First-principles data

monoclinic Rb1 Se1 Tl1 [P21/m] was studied in r2SCAN+rVV10, where its main component V_zz of the EFG tensor at Se equals -6.84 ×10²¹ V/m² and its Se quadrupolar asymmetry parameter η_Q equals 0.40.
Within r2SCAN+rVV10, monoclinic H5 I1 O6 [P21/c] is found to have an energy separation ΔE to the next valence band of 0.00 eV.
Within r2SCAN, monoclinic Eu5 Pd2 [C2/c] is found to have an elastic constant C46 of -0.9 GPa.
tetragonal Au1 Ca1 Ge2 Pt1 [P4/nmm] was studied in r2SCAN, where its Pt–Ge nearest-neighbor distance equals 2.43 Å, its Au–Ge nearest-neighbor distance equals 2.63 Å and its Ca–Ge nearest-neighbor distance equals 3.29 Å.
monoclinic Ga1 Sc2 Zn2 [C2/m] was studied in r2SCAN, where its N(E_F) equals 0.75 per eV per atom.
hexagonal La1 Ni1 Si1 [P-6m2] was studied in r2SCAN, where its imaginary part of the interband dielectric function at 3 eV equals 10 and its imaginary part of the interband dielectric function at 5 eV equals 6.9.
Within r2SCAN, tetragonal Ag3 Zn2 [I4/mmm] is found to have a formation energy from the elements of -0.03 eV atom⁻¹.
orthorhombic C1 Mn2 [Pbcn] was studied in r2SCAN, where its magnetic moment equals 1.78 μB/atom.